monoclinic (P21/c) ZrO2 with La on 3.12% of the cation sites and V on 3.12% of the cation sites, stress-free, one quasi-random Zr30LaVO64 cell | r²SCAN (remark: not checked against measurements) | E − E_Pca2_1: -34.1 meV per formula unit
antipolar Pbca ZrO2 co-doped with 6.25% Al and 3.12% Si on the cation sublattice and charge-compensated by 1.56% vacancies on the O sublattice, stress-free, one quasi-random Zr29Al2SiO63 cell | LDA (remark: not checked against measurements; the polar phase is strongly distorted) | E − E_Pca2_1: 18.9 meV per formula unit